{"formula": "WMoO6", "sg": "P-1", "case": "pair: Mo W", "xc": "PET-MAD, in a cluster expansion on structures that the potential relaxed and DFT didn't", "remark": "not scaled to DFT", "degree of antisite disorder at T = 1000 K from an ML-potential cluster expansion rescaled to DFT [%]": 50, "chemical ordering energy from a cluster expansion fitted to a machine-learning potential and rescaled to DFT [meV atom⁻¹]": -4}